crystal  space group  system  method  absorption edge at α = 10 μm⁻¹ [eV]  optical reflectivity at a wavelength of 589 nm [%]  refractive index at 589 nm  imaginary part of the refractive index at 589 nm  refractive index at 193 nm  imaginary part of the refractive index at 193 nm
tetragonal AsB2P  P-4m2, no. 115  1:1 superlattice  HSE06  4.268  24.46  2.957  0.003  4.840  2.105
Y2TaNbO8  I-4  1 + 1 superlattice  mBJ  5.042  12.10  2.067  0.000  2.586  0.683